Relaxed structures from a DFT study of a free-standing 0.95 nm diameter [001] nanowire of PtSi (Pnma); 28 atoms per repeat

They can include metastable forms, forms that only their symmetry keeps from distorting, and reference structures, such as a clean host or a free molecule. Many lattices were held, and may come from another functional.

A wire (14 Pt and 14 Si atoms), relaxed in PBEsol:
28
Lattice="5.953 0 0 0 20.5 0 0 -10.25 17.7535" pbc="T F F"
Si 5.618 5.238 4.501
Pt 1.881 2.341 5.395
Pt 4.078 3.791 5.6
Pt 4.02 6.63 5.71
Pt 1.638 5.244 5.782
Si 0.226 3.425 6.506
Si 0.27 6.987 6.541
Si 3.275 1.916 7.139
Si 3.176 8.231 7.191
Si 3.408 5.163 7.563
Pt 1.141 1.992 8.241
Pt 1.116 8.341 8.261
Pt 4.702 3.286 8.486
Pt 4.751 6.97 8.61
Pt 1.123 5.182 8.687
Si 2.495 3.434 9.536
Si 2.539 6.915 9.594
Si 5.694 1.81 10.214
Si 5.573 8.761 10.231
Si 5.515 5.315 10.474
Pt 1.838 8.612 11.022
Pt 1.774 2.043 11.27
Pt 4.221 3.501 11.303
Pt 4.247 7.103 11.467
Pt 1.908 5.312 11.579
Si 0.573 7.155 12.276
Si 0.455 3.574 12.375
Si 3.883 5.226 12.995

A wire (14 Pt and 14 Si atoms), relaxed in PBEsol:
28
Lattice="5.953 0 0 0 20.5 0 0 -10.25 17.7535" pbc="T F F"
Si 5.574 5.268 4.534
Pt 1.886 2.269 5.247
Pt 4.017 3.775 5.566
Pt 1.594 5.212 5.805
Pt 3.989 6.633 5.757
Si 0.197 3.323 6.33
Si 0.233 6.928 6.633
Si 3.285 1.819 6.999
Si 3.205 8.197 7.305
Si 3.414 5.126 7.582
Pt 1.15 1.914 8.056
Pt 4.706 3.192 8.34
Pt 1.125 8.283 8.329
Pt 1.18 5.155 8.712
Pt 4.77 6.884 8.713
Si 2.457 3.28 9.441
Si 2.557 6.853 9.697
Si 5.874 1.932 10.115
Si 5.571 8.821 10.264
Si 5.589 5.338 10.526
Pt 1.905 8.689 10.984
Pt 4.224 3.459 11.085
Pt 1.667 2.395 11.512
Pt 4.315 7.157 11.544
Pt 1.92 5.358 11.692
Si 0.656 7.257 12.283
Si 0.233 3.854 12.636
Si 4.057 5.13 12.86

A wire (14 Pt and 14 Si atoms), relaxed in r2SCAN:
28
Lattice="5.953 0 0 0 20.5 0 0 -10.25 17.7535" pbc="T F F"
Si 5.564 5.246 4.569
Pt 1.886 2.203 5.142
Pt 4.009 3.735 5.545
Pt 1.57 5.176 5.847
Pt 3.998 6.634 5.787
Si 0.194 3.226 6.243
Si 0.23 6.899 6.686
Si 3.257 1.709 6.902
Si 3.213 8.205 7.341
Si 3.434 5.093 7.594
Pt 1.147 1.868 8.001
Pt 4.655 3.08 8.269
Pt 1.127 8.31 8.337
Pt 1.229 5.229 8.774
Pt 4.764 6.863 8.751
Si 2.432 3.265 9.389
Si 2.571 6.923 9.761
Si 5.886 1.9 10.066
Si 5.56 8.883 10.28
Si 5.619 5.384 10.598
Pt 4.241 3.464 11.002
Pt 1.893 8.786 11
Pt 1.641 2.435 11.483
Pt 4.344 7.202 11.59
Pt 1.902 5.438 11.782
Si 0.672 7.365 12.329
Si 0.226 3.879 12.662
Si 4.081 5.1 12.817
